{"compound": "CuAuBr₆", "space_group": "R3̄, #148", "system": "(0001) plane strained biaxially by -3%, remaining dimensions unchanged", "method": "r2SCAN", "strain energy per atom [meV per atom]": 7.989, "mean in-plane stress σ∥ (positive = tensile) [GPa]": -1.665}
{"compound": "GaPdHf", "space_group": "P6̄2m, #189", "method": "HSE06", "bulk modulus B0 [GPa]": 156}
{"compound": "SnMgH₆", "space_group": "R3̄, #148", "method": "RPA@r2SCAN", "ΔEf [eV per atom]": 0.19}
{"compound": "GaNi₅As", "space_group": "P4/mmm, #123", "method": "PET-OMat-S (machine-learned potential)", "minimum optical phonon frequency ω_min at the Γ point (imaginary modes negative) [cm^-1]": 136.0}